Calculated properties

Task: estimate the harmonic transition-state theory on RPBE//rev-vdW-DF2 result for splitting of Mo(CO)(NO)* into co-products Mo(NO)* and CO* on the (321) face of molybdenum (remark: a ligand is bound by another atom than usual; a lower path, on which other bonds change too, may exist).
Answer: common logarithm of the rate constant of the back reaction in s⁻¹ per site, at 300 °C and unit coverages 8.4

Task: estimate the r2SCAN meta-GGA result for an O atom (bonded to 2 In and 2 Zn; 3.74 Å from the defect) at an O vacancy holding two H (charge 0; as two H on metals; the missing O was bonded to 2 In and 2 Zn; nearest metals In at 1.9 Å, In at 2.2 Å, Zn at 2.3 Å, Zn at 2.3 Å and Ga at 3.4 Å) in InGaZnO$_4$ in a low-density amorphous state at 5.24 g/cm³ (remark: such values missed their lab check; a learned potential made the glass).
Answer: oxygen-17 quadrupolar coupling C_Q 1.95 MHz and electric-field-gradient (EFG) asymmetry η 0.57